AlInS<sub>2</sub> (R-3m, No. 166)
functional: r²SCAN
formation energy: -0.88 eV atom⁻¹